Calculated properties

According to rev-vdW-DF2//r2SCAN+rVV10, MoCl5 adsorbed on a full inhibitor layer of ethanol (bound by EtOH + OH* → C2H5O* + H2O; 3.4 per nm²), less one molecule per cell, on a-SiO2 (4.1 OH/nm²) (1.45 nm² cell) (remark: not checked against measurements; one patch of a glass that a learned potential made; the slab has a lower form) has a molecular E_ads, negative for exothermic adsorption of -0.94 eV.